| Formula | Space group | System | Functional | Result |
|---|---|---|---|---|
| HfS | P63/mmc | on the lattice of TiS | r2SCAN | density of states within about 0.2 eV of the Fermi level 0.388 states/eV per atom; mean Fermi velocity 4.827 10⁵ m/s |
| SrPt5 | P6/mmm | -1.2% biaxial strain in the (10-10) plane | WC | density of states within about 0.2 eV of the Fermi level 0.596 states/eV per atom; energy relative to the unstrained cell 5.656 meV/atom; mean in-plane stress, positive in tension -4.095 GPa |